Simulation summary

compound  space group  system  functional  remark  result
Cd8SeTe7  P3m1  Bi substituting for Te (site 1 of 7), 1 in 21  DFT-r2SCAN  doubtful: the moment doesn't fit the electron count, so bands are partly filled on this k-mesh  total magnetization of the cell 0.556 μB; maximum local spin moment 0.150 μB
Ca2Ga2Al5  P4/mmm  neutral Al vacancy (12-fold site), 36-atom cell  rev-vdW-DF2  -  mean density of states in a window of roughly ±0.4 eV centred on EF 0.353 states/eV per atom
(110)-oriented Zr₅Ru₄Ni surface  No. 123  thickness t = 9.1 Å  r²SCAN+rVV10  doubtful: it includes the strain energy of another functional's geometry  surface formation energy 2.32 J/m2
Co3AuSn2  P-3m1  (10-10) surface, 14.9 Å film  DFT-HSE06  -  net magnetic moment μ 0.84 μ_B/atom
(010)-oriented ordered Hf₀.₅Zr₀.₅Ge surface  No. 26  thickness t = 10.7 Å  DFT-HSE06  doubtful: it includes the strain energy of another functional's geometry  surface formation energy 2.28 J/m2
(101)-oriented Mo₄Rh₅Zn surface  No. 123  thickness t = 8.1 Å  HISS  -  mean density of states in a window of roughly ±0.2 eV centred on EF 0.574 states/eV per atom
(110)-oriented Fe₄CoPt₂Ni surface  No. 99  thickness t = 7.5 Å  DFT-r2SCAN  -  work function Φ 4.84 eV
CuInSn  P42/mmc  (101) surface, 14.6 Å film  DFT-HSE06  -  work function Φ 4.20 eV
Cd₂SnS₂Se  No. 156  -  SOGGA  doubtful: it includes the strain energy of another functional's geometry  ΔHf -0.47 eV atom⁻¹
(010)-oriented ZnInNO surface  No. 26  thickness t = 11.6 Å  DFT-PBEsol  -  electron affinity 5.24 eV
Y₂AuZn₅  No. 11  -  BLYP  -  mean density of states in a window of roughly ±0.4 eV centred on EF 0.549 states/eV per atom
SrMgPdSi₂  No. 119  Co substituting for Pd (CoPd), site fraction 1/5  DFT-PBEsol  -  substitutional energy 1.57 eV